Within DFT (PBEsol), an Al adatom on Rh(110) (remark: the same calculation in r2SCAN+rVV10 missed its lab check on metal adatoms) is found to have an Ead, free-atom reference (negative for exothermic adsorption) of -5.593 eV.